Simulation summary

Calculations on the Mg2ZnSi (010) surface (space group No. 38) (film thickness 9.7 Å) with HISS (remark: doubtful) yield a near-Fermi-level density of states (DOS, window half-width ≈ 0.2 eV) of 0.272 states/eV per atom.
With r²SCAN, we obtain for InAl5P3Sb3 (space group P3m1) a unit-cell parameter a of 4.151 angstrom and a c of 20.56 angstrom.
Calculations on the (010) surface of La3Pt2NiZnSn2 (space group Amm2) (12.9 Å film) with HSE06 (remark: doubtful: it includes the strain energy of another functional's geometry) yield a surface formation energy of 1.04 J m⁻².
With PBEsol, we obtain for Ca_Mg in Mg2Pt3Si (space group No. 166) (sublattice concentration 1/8) a near-Fermi-level density of states (DOS, window half-width ≈ 0.4 eV) of 0.279 states/eV per atom.
With r²SCAN, we obtain for the ZrNiAuAl (10-10) surface (space group No. 164) (film thickness 3.7 Å) an average distance from each atom to its closest neighbor of 2.486 angstrom, a separation of the film's two opposite outermost atomic planes of 2.888 angstrom and a minimum distance between any two atoms of 2.353 angstrom.
Calculations on the (11-20) surface of TiAuAl (space group P-6m2) (8.7 Å film) with r²SCAN yield a surface formation energy of 1.80 J m⁻².
Calculations on LiBeSb (space group No. 36) with r2SCAN+SOC yield a calculated largest Eg near the Fermi energy of 0.941 eV and a calculated occupied-unoccupied gap of 0.941 eV.
With revM06, we obtain for Cs2CaH4 (space group I4/mmm) a calculated bandgap of 5.58 eV.
Calculations on W3S2 (space group No. 139) with GFN1-xTB (tight binding) yield an average volume per atom of 16.5 Å3/atom.
With DSH, we obtain for orthorhombic perovskite yttrium scandate a calculated largest Eg near the Fermi energy of 7.805 eV and a calculated occupied-unoccupied gap of 7.805 eV. Experiment gives YScO3 (amorphous) a band gap of 6.0 eV (film).
With r2SCAN+D3(BJ), we obtain for NaLi2Sc6Nb3N12 (space group Fmm2) an enthalpy of formation of -1.69 eV atom⁻¹.
Calculations on the TiNi5Cu2 (100) surface (space group No. 139) (film thickness 5.4 Å) with HSE06 yield a calculated bandgap of 0.00 eV.
Calculations on Cr_Si in fluorite-type cobalt disilicide (space group No. 225) (sublattice concentration 1/16) with r²SCAN yield a substitution energy of 0.89 eV.
With vdW-DF2, we obtain for the MgMnF4 (001) surface (space group No. 15) (film thickness 7.3 Å) a magnetization M of 0.83 μ_B/atom.
Calculations on Tl2InTiCl6 (space group No. 148) with PBEsol yield a near-Fermi-level density of states (DOS, window half-width ≈ 0.4 eV) of 0.409 states/eV per atom, a spin polarization P close to the Fermi level of 96.00 % and a highest spin magnetic moment among all atomic sites of 0.824 μ_B.
With SevenNet-l3i5 (machine-learned potential), we obtain for Bi_Ca in CaAg2Se2 (space group No. 164) (sublattice concentration 1/6) a substitution energy of 3.76 eV.
Calculations on a 2D slab of Hf2VS4Te2 (space group No. 12) (layer number N = 1) with HSE06+D3(BJ) yield a spin polarization P close to the Fermi level of 45.35 % and a highest spin magnetic moment among all atomic sites of 1.777 μ_B.
Calculations on a neutral Cu vacancy in La2PdCuGe2 (space group P-6m2) (24-atom cell, from the pure elements) with HSE06 (remark: doubtful: it includes the strain energy of another functional's geometry) yield an E_f of 1.24 eV.
With r²SCAN, we obtain for Sn_Ni in wolframite-type nickel molybdate (sublattice concentration 1/4) (remark: not the ground state) a unit-cell parameter a of 4.632 angstrom, a b lattice parameter of 5.663 angstrom, a c of 4.941 angstrom, an avg. dopant–NN distance (6 neighbors) of 2.056 angstrom and an atomic volume change ΔΩ/Ω0 of 2.995 %.
Calculations on the KZnSb (11-20) surface (space group No. 187) (film thickness 9.0 Å) with optPBE-vdW yield an electron affinity of 3.04 eV.
Calculations on a 2D slab of P2S3 (diphosphorus trisulfide) (space group No. 31) (thickness of 3 layers) with HSE12s yield an ionisation energy of 6.75 eV.
Calculations on the Co5Si (101) surface (space group No. 123) (film thickness 9.9 Å) with PBEsol yield a magnetization M of 1.09 μ_B/atom.
With PBEsol, we obtain for Rh_Ta^0 in TaRh2Ga (space group No. 123) (32 atoms/cell) a near-Fermi-level density of states (DOS, window half-width ≈ 0.4 eV) of 0.496 states/eV per atom.
With AM05, we obtain for BaZnCO3F2 (space group P63/m) a calculated largest Eg near the Fermi energy of 5.119 eV and a calculated occupied-unoccupied gap of 5.119 eV.
Calculations on Ti6Si2C (space group No. 189) with HSE06 (remark: doubtful: it includes the strain energy of another functional's geometry) yield an alloy formation enthalpy from the P-62m parent compounds Ti2Si and Ti2C of -81.16 meV/atom.
With GAM, we obtain for V_La^0 in LiLa2SbO6 (space group No. 14) (40-atom cell, chemical potentials of the pure elements) (remark: doubtful: it includes the strain energy of another functional's geometry) an E_f of 11.72 eV.
Calculations on the (101) surface of WFe5Al4 (space group P4/mmm) (5.6 Å film) with PBEsol yield an average distance from each atom to its closest neighbor of 2.423 angstrom, a separation of the film's two opposite outermost atomic planes of 5.105 angstrom and a minimum distance between any two atoms of 2.381 angstrom.
Calculations on a (11-20)-cut slab of GdB2 (gadolinium diboride) (≈8 Å thick, Gd → Y substitution at the outermost Gd sites) with HSE06 yield a near-Fermi-level density of states (DOS, window half-width ≈ 0.2 eV) of 0.250 states/eV per atom, a spin polarization P close to the Fermi level of -25.42 % and a highest spin magnetic moment among all atomic sites of 7.115 μ_B.
Calculations on the (110) surface plane of NiB (nickel monoboride) (space group No. 141) (film thickness 5.2 Å) with HSEsol yield a calculated bandgap of 0.00 eV. In experiments on bulk NiB (Cmcm), the band gap is 0 eV (metallic, no gap).
With HSE06, we obtain for Bi_i^0 in Ba4BiSe2 (space group No. 141) (28-atom cell, chemical potentials of the pure elements) (remark: doubtful: it includes the strain energy of another functional's geometry) an E_f of -1.70 eV.
Calculations on Ga_Sn in ZrPt6Sn (space group No. 123) (sublattice concentration 1/4) with r²SCAN yield a unit-cell parameter a of 4.010 angstrom, a c of 8.028 angstrom, an avg. dopant–NN distance (12 neighbors) of 2.817 angstrom and an atomic volume change ΔΩ/Ω0 of -1.030 %.
With r²SCAN, we obtain for V_Mg^0 in ordered MgGa4.5Al0.5 (space group No. 123) (24-atom cell, chemical potentials of the pure elements) an E_f of 0.48 eV.